compound & system & method & remark & result \\
\hline
gaseous AsH2(OtBu) & name: (tert-butoxy)arsine & G0W0@ωB97X-D3(BJ)//ωB97X-D3(BJ) & - & electron binding energy of occupied level 13, numbered downward from the highest with degenerate levels taken together 18.1 eV \\
gaseous Mo(CO)4(SMe2) & name: tetracarbonyl(dimethyl sulfide)molybdenum & G0W0@ωB97X-D3(BJ)//ωB97X-D3(BJ) & not checked against measurements & electron binding energy of occupied level 13, numbered downward from the highest with degenerate levels taken together 15.3 eV; electron binding energy of occupied level 14, numbered downward from the highest with degenerate levels taken together 15.3 eV; electron binding energy of occupied level 15, numbered downward from the highest with degenerate levels taken together 15.7 eV; electron binding energy of occupied level 16, numbered downward from the highest with degenerate levels taken together 16.2 eV; electron binding energy of occupied level 17, numbered downward from the highest with degenerate levels taken together 16.3 eV; electron binding energy of occupied level 18, numbered downward from the highest with degenerate levels taken together 17.7 eV \\
gaseous MoClBr4 & name: tetrabromochloromolybdenum & G0W0@ωB97X-D3(BJ)//ωB97X-D3(BJ) & not checked against measurements & electron binding energy of occupied level 13, numbered downward from the highest with degenerate levels taken together 13.9 eV; electron binding energy of occupied level 14, numbered downward from the highest with degenerate levels taken together 14.9 eV; electron binding energy of occupied level 15, numbered downward from the highest with degenerate levels taken together 23.9 eV; electron binding energy of occupied level 16, numbered downward from the highest with degenerate levels taken together 24.5 eV; electron binding energy of occupied level 17, numbered downward from the highest with degenerate levels taken together 26.1 eV \\
gaseous Os(OH)3 & name: trihydroxoosmium & G0W0@ωB97X-D3(BJ)//ωB97X-D3(BJ) & not checked against measurements & electron binding energy of occupied level 13, numbered downward from the highest with degenerate levels taken together 29.9 eV; electron binding energy of occupied level 14, numbered downward from the highest with degenerate levels taken together 31.2 eV \\
gaseous AsH(iPr) & name: hydrido(isopropyl)arsenic & G0W0@ωB97X-D3(BJ)//ωB97X-D3(BJ) & not checked against measurements & electron binding energy of occupied level 13, numbered downward from the highest with degenerate levels taken together 20.0 eV; electron binding energy of occupied level 14, numbered downward from the highest with degenerate levels taken together 20.4 eV; electron binding energy of occupied level 15, numbered downward from the highest with degenerate levels taken together 22.6 eV; electron binding energy of occupied level 16, numbered downward from the highest with degenerate levels taken together 25.2 eV \\
gaseous BCl2(hmds) & name: (bis(trimethylsilyl)amino)dichloroborane & G0W0@ωB97X-D3(BJ)//ωB97X-D3(BJ) & - & electron binding energy of occupied level 13, numbered downward from the highest with degenerate levels taken together 14.9 eV; electron binding energy of occupied level 14, numbered downward from the highest with degenerate levels taken together 15.3 eV; electron binding energy of occupied level 15, numbered downward from the highest with degenerate levels taken together 15.6 eV; electron binding energy of occupied level 16, numbered downward from the highest with degenerate levels taken together 16.8 eV; electron binding energy of occupied level 17, numbered downward from the highest with degenerate levels taken together 17.3 eV \\
gaseous CuF(OH) & name: fluoro(hydroxo)copper & G0W0@ωB97X-D3(BJ)//ωB97X-D3(BJ) & not checked against measurements & electron binding energy of occupied level 13, numbered downward from the highest with degenerate levels taken together 14.8 eV; electron binding energy of occupied level 14, numbered downward from the highest with degenerate levels taken together 15.5 eV; electron binding energy of occupied level 15, numbered downward from the highest with degenerate levels taken together 15.9 eV; electron binding energy of occupied level 16, numbered downward from the highest with degenerate levels taken together 16.1 eV; electron binding energy of occupied level 17, numbered downward from the highest with degenerate levels taken together 17.9 eV; electron binding energy of occupied level 18, numbered downward from the highest with degenerate levels taken together 30.9 eV \\
gaseous Si(CF3) & name: (trifluoromethyl)silicon & G0W0@ωB97X-D3(BJ)//ωB97X-D3(BJ) & not checked against measurements & electron binding energy of occupied level 13, numbered downward from the highest with degenerate levels taken together 40.3 eV \\